DFT results

Crystal  Space group  System  Theory  Remark  Result
Ag2BaSrZn2  P-3m1  -  optB88-vdW  doubtful: it includes the strain energy of another functional's geometry  ΔEf -0.34 eV per atom
CuGaLaPd  R3m  (11-20) facet, 4.3 Å film  DFT (r2SCAN)  -  work function 3.78 eV
BaO12W4  Im-3m  Sn(W) defect, 1 in 8  rev-vdW-DF2  -  DOS within ~0.4 eV of EF 0.091 states/eV per atom
Au2Rh6Ti  Immm  -  DFT (r2SCAN)  -  ΔEf -0.21 eV per atom
O6Ta2W  C2/m  -  DFT (PBEsol)  -  DOS within ~0.4 eV of EF 0.524 states/eV per atom
NiSi2Sr  R3m  -  DFT (PBEsol)  -  min. optical phonon freq. at Γ (imag. as negative) 117.9 cm-1
N3Sc2Y  P-3m1  neutral Sc(Y) defect, 24-atom cell  DFT (r2SCAN)  -  DOS within ~0.4 eV of EF 0.015 states/eV per atom
C5Ti3V2  C2/m  neutral v(C) defect (site 2 of 3), 30-atom cell  TASK  -  DOS within ~0.4 eV of EF 0.294 states/eV per atom
L12 Al3Ti  Pm-3m  -  MS2  -  DOS within ~0.4 eV of EF 0.538 states/eV per atom
O3Rh2(II)  -  (0 1 0) facet, 10.3 Å film  DFT (PBEsol)  -  surface formation energy 1.83 J/m²
Al3Ir  P42/mnm  (1 0 0) facet, 6.5 Å film  MACE-MPA-0 (machine-learned potential)  -  surface formation energy 1.77 J/m²
BeGe2N4Zn  I-4  Ga(Ge) defect (site 2 of 2), 1 in 10  DFT (r2SCAN)  -  computed maximum gap around the Fermi energy 2.912 eV; computed HOMO-LUMO energy gap ΔEHL 0.000 eV
AlGeY  I4/mmm  Cd(Al) defect, 1 in 10  PET-MAD-S 1.6 (machine-learned potential)  -  substitutional energy 0.37 eV
L11-ordered AuCu  -  Cd(Au) defect, 1 in 16  DFT (r2SCAN)  -  substitutional energy -0.07 eV
SrCaTe4  P4/nbm  neutral Sr vacancy, 24-atom cell, from the pure elements  DFT (r2SCAN)  -  formation energy E_f 4.73 eV
AuCu2Mg3Y3  P-62m  (10-10) facet, 6.4 Å film  r2SCAN+SOC  doubtful: it includes the strain energy of another functional's geometry  surface formation energy 1.26 J/m²